Simulation summary

DFT-PBEsol predicts that Nb$_3$Si$_5$C$_8$ (space group P3m1) has an atomic volume of 11.7 Å³ per atom.

SevenNet-l3i5 (machine-learned potential) predicts that Ti$_4$C$_2$TeSe (space group P$\bar{6}$m2) has an atomic volume of 14.6 Å³ per atom.